DFT results

crystal & symmetry & theory & result \\
\hline
Ra3Rh2H12 & No. 164 & r2SCAN & basal-plane hole effective mass 20 m_e; mh* along c 4.0 m_e \\
C16H4F10N4 & No. 2 & r2SCAN+rVV10 & energy offset between the first and second valence bands 0.36 eV \\
La4Pt2Au5 & No. 10 & r2SCAN & imaginary part of the interband dielectric function at 0.5 eV 63; imaginary part of the interband dielectric function at 0.75 eV 42; imaginary part of the interband dielectric function at 1 eV 29; imaginary part of the interband dielectric function at 1.25 eV 21; imaginary part of the interband dielectric function at 1.5 eV 15; imaginary part of the interband dielectric function at 2 eV 12 \\
Ba2Mg3In & No. 166 & r2SCAN & shortest Mg–Mg bond length 3.24 angstrom; closest Mg–In contact distance 3.28 angstrom; closest Ba–In contact distance 3.79 angstrom \\
La3PtAl3Ge2 & No. 189 & r2SCAN & theoretical band-gap energy 0.00 eV \\
Tb(HCO2)3 & R3m & r2SCAN & bulk elastic modulus 93 GPa \\
Na4CaU3N8 & No. 166 & r2SCAN shifted to the HSE06 gap & refractive index extrapolated to infinite wavelength 2.53; high-frequency relative permittivity 6.40; refractive index n (λ = 589 nm) 2.74; optical birefringence (λ → ∞) 0.498; optical birefringence at 589 nm 0.628; direct absorption edge (α = 1 μm⁻¹) 2.86 eV \\
Sr3PdSn3 & No. 12 & r2SCAN & theoretical band-gap energy (incl. SOC) 0.00 eV \\
Ca2GaMoO6 & No. 14 & r2SCAN+U & DOS effective mass md* of the conduction band 2.3 m_e; effective conduction band density of states (300 K) 8.6e+19 cm⁻³; CB1–CB2 separation within the CBM spin channel 0.00 eV; energy separation to the opposite-spin conduction band minimum 0.56 eV; effective mass (holes) 7.3 m_e; m*_DOS,h 8.1 m_e \\
Ca2Ni6AlSi & No. 148 & r2SCAN & closest Ni–Si contact distance 2.26 angstrom; closest Ni–Al contact distance 2.43 angstrom; closest Ca–Ni contact distance 2.91 angstrom \\
KAlP2O7 & No. 14 & r2SCAN & bulk elastic modulus 70 GPa \\
Ti2CoCu & No. 225 & r2SCAN & local magnetic moment on Ti -0.48 Bohr magnetons; local magnetic moment on Co 1.56 Bohr magnetons; local magnetic moment on Cu -0.08 Bohr magnetons \\